Computed values

We ran LDA+SOC on Ag2LaLi4 (I4/mmm) (in the LaPd4Ag2 lattice) and found that its density of states N(E) averaged over approximately E_F ± 0.2 eV is 0.625 states/eV per atom. We ran r²SCAN on Ba2TiMnO6 (Fm-3m) (on the lattice of Ba2ZrMnO6) and found that its largest atomic spin magnetic moment is 2.723 μ_B. We ran GGA-PBEsol on Ag4Al (Immm) (in the Mg4Al lattice) and found that its density of states N(E) averaged over approximately E_F ± 0.2 eV is 0.324 states/eV per atom. We ran LDA on AgHf2W (P4/mmm) and found that its density of states N(E) averaged over approximately E_F ± 0.2 eV is 0.756 states/eV per atom and its average v_F is 4.415 10⁵ m/s. When GaGeLaRh2 (I4mm) is calculated with LDA, the density of states N(E) averaged over approximately E_F ± 0.2 eV is 0.494 states/eV per atom. We ran vdW-DF3-opt2 on Co3MoSi4 (R3) and found that its density of states N(E) averaged over approximately E_F ± 0.2 eV is 0.730 states/eV per atom. When Mo3S4SeTe (Cm) (pressure: 2 GPa) is calculated with r2SCAN+D3(BJ), the lowest zone-center optical phonon frequency (negative if imaginary) is 99.60 cm⁻¹. We ran GGA-PBEsol on Mg4NiRh3 (R-3m) and found that its K_0 is 120 GPa. When Hg2MgSTe3Zn (Cm) is calculated with r²SCAN, the ΔH_f is -0.54 eV per atom. We ran r²SCAN on As5BGa4 (I-4m2) and found that its conduction-band effective mass is 0.12 mₑ. We ran r²SCAN on AsIn4Sb3 (Pmm2) and found that its volume per atom is 33.5 Å3/atom. When Cd2Mg2SSe2Te (Amm2) is calculated with vdW-DF3-opt2 (remark: doubtful: it includes the strain energy of another functional's geometry), the Cd2Mg2SSe3–Cd2Mg2STe3 mixing energy (Amm2 endmembers as reference) is 13.82 meV per atom. When Ag2BeSe4Si (I-4) is calculated with r²SCAN, the ΔH_f is -0.48 eV per atom. We ran LDA on TiGaAl (P-6m2) and found that its volume per atom is 15.1 Å3/atom. We ran r2SCAN+rVV10 on GeSbSe3 (R-3) and found that its harmonic average of the effective mass of holes over crystal directions is 0.355 mₑ. When Cu3Si4 (I4/mmm) is calculated with PET-OMat-S (machine-learned potential), the ΔH_f is 0.28 eV per atom.